Calculated properties

| crystal | space group | method | remark | onset of direct absorption at 1 per μm [eV] | calculated onset above band gap [eV] | onset of direct absorption at 10 per μm [eV] | direct absorption at 589 nm [per μm] | efficiency of an ideal solar cell 0.5 μm thick by direct absorption [%] |
|---|---|---|---|---|---|---|---|---|
| Cs3CuCd2F9 | C2/m, #12 | r²SCAN shifted to the HSE06 gap | - | 5.00 | 0.95 | 6.33 | 0.00 | 0.0 |
| AcAsO3 | P21/m, #11 | r²SCAN shifted to the HSE06 gap | - | 4.36 | 0.12 | 5.04 | 0.00 | 0.0 |
| K2Li2ThSe4 | C2/m, #12 | r²SCAN+rVV10 shifted to the HSE06 gap | - | 3.14 | 0.20 | 3.68 | 0.00 | 3.4 |
| Pb3ZrTi2O9 | Pmm2, #25 | r²SCAN shifted to the HSE06 gap | - | 4.13 | 0.74 | 4.62 | 0.00 | 0.0 |
| C12H14AgN3O3S | Pc, #7 | r²SCAN+rVV10 shifted to the HSE06 gap | - | 2.79 | 0.00 | 4.63 | 0.00 | 6.1 |
| Rb2GaBS4 | Fddd, #70 | r²SCAN+rVV10 shifted to the HSE06 gap | - | 4.45 | 0.52 | 5.32 | 0.00 | 0.0 |
| C28H34CdN6O10 | P-1, #2 | r²SCAN+rVV10 shifted to the HSE06 gap | - | 4.47 | 0.01 | 4.55 | 0.00 | 0.0 |
| NaScVF6 | P42nm, #102 | r²SCAN+U shifted to the HSE06 gap | - | 3.85 | 0.09 | 4.00 | 0.00 | 0.2 |
| Na2CaPuF8 | I-4m2, #119 | r²SCAN shifted to the HSE06 gap | - | 6.02 | 2.11 | 6.27 | 0.00 | 0.0 |
| Na6AtBr5 | C2/m | r²SCAN shifted to the HSE06 gap+SOC | - | 4.05 | 0.09 | 5.70 | 0.00 | 0.0 |
| C18H28Br2O2 | P-1, #2 | r²SCAN+rVV10 shifted to the HSE06 gap | - | 4.36 | 0.07 | 4.36 | 0.00 | 0.0 |
| Rb(UO2)2(C2O4)2(OH)·2H2O | P21/m, #11 | r²SCAN+U shifted to the HSE06 gap | - | 4.44 | 0.01 | 4.63 | 0.00 | 0.0 |
| MnNb4O12 | P1 | r²SCAN+U shifted to the HSE06 gap | - | 3.68 | 0.25 | 4.27 | 0.00 | 0.7 |
| VO(PO4) | P4/n | r²SCAN+rVV10 shifted to the HSE06 gap | - | 3.72 | 0.07 | 3.94 | 0.00 | 0.5 |
| KNaV4O9·2H2O | C2/c, #15 | r²SCAN+U shifted to the HSE06 gap | - | 4.14 | 0.33 | 6.47 | 0.00 | 0.1 |
| Cs4RbCl5 | I4/mmm, #139 | r²SCAN+rVV10 shifted to the HSE06 gap | - | 6.29 | 0.08 | 6.76 | 0.00 | 0.0 |
| KFe(SeO4)2 | R-3, #148 | r²SCAN+U shifted to the HSE06 gap | - | 4.01 | 0.07 | 4.29 | 0.00 | 0.0 |
| Rb2SrP2O7 | C2/c, #15 | r²SCAN shifted to the HSE06 gap | - | 7.76 | 1.17 | 8.61 | 0.00 | 0.0 |
| C8H7BrO | Cc, #9 | r²SCAN+rVV10 shifted to the HSE06 gap | - | 4.29 | 0.00 | 4.29 | 0.00 | 0.0 |
| C14H14Cl2CuN2O2 | P-1, #2 | r²SCAN+rVV10 shifted to the HSE06 gap | - | 3.75 | 0.49 | 5.11 | 0.00 | 0.5 |
| InSbF6 | C2/m, #12 | r²SCAN shifted to the HSE06 gap | - | 4.86 | 0.59 | 4.89 | 0.00 | 0.0 |
| MnGe2I6 | P-31m, #162 | r²SCAN+U+rVV10 shifted to the HSE06 gap | - | 3.17 | 0.14 | 3.31 | 0.00 | 3.1 |
| C8H8N2O2S4Zn | P-1, #2 | r²SCAN+rVV10 shifted to the HSE06 gap | - | 3.90 | 0.05 | 3.94 | 0.00 | 0.1 |
| CaAl2Se2S2 | Cccm | r²SCAN shifted to the HSE06 gap | - | 4.69 | 0.38 | 5.10 | 0.00 | 0.0 |
| TlSmMo2O8 | Pbcn | r²SCAN shifted to the HSE06 gap | 4f levels left out | 4.53 | 0.20 | 4.60 | 0.00 | 0.0 |
| SnSbF5 | Pbcm, #57 | r²SCAN+rVV10 shifted to the HSE06 gap | - | 5.42 | 0.15 | 5.61 | 0.00 | 0.0 |
| RbYSi2O6 | C2/c, #15 | r²SCAN shifted to the HSE06 gap | - | 7.15 | 0.33 | 7.82 | 0.00 | 0.0 |
| Fr2TiTe3O12 | R-3m, #166 | r²SCAN shifted to the HSE06 gap | - | 3.83 | 0.56 | 4.19 | 0.00 | 0.2 |
| CsLiGa2H8 | R-3, #148 | r²SCAN shifted to the HSE06 gap | - | 6.37 | 0.23 | 6.50 | 0.00 | 0.0 |
| Gd(SH)S | P21/m, #11 | r²SCAN shifted to the HSE06 gap | - | 3.41 | 0.32 | 3.72 | 0.00 | 1.9 |
| CaCo3(P2O7)2 | P21/c, #14 | r²SCAN+U shifted to the HSE06 gap | - | 5.06 | 0.34 | 7.13 | 0.00 | 0.0 |
| RbUH2Br8 | P-1, #2 | r²SCAN+rVV10 shifted to the HSE06 gap | - | 3.32 | 0.51 | 3.53 | 0.00 | 2.3 |